Calculated properties

carbon as an impurity at the asymmetrical 52.2° (3 -4 0)//(2 -11 10) boundary (Σ = 75) in b.c.c. molybdenum, lowest-energy configuration found, 1.34 solute atoms/nm²; r2SCAN; closest C-Mo approach: 2.12 Å; Bader charge averaged over the carbon impurity atoms: -1.50 e; mean atomic volume of the C solutes from Voronoi tessellation: 10.9 Å³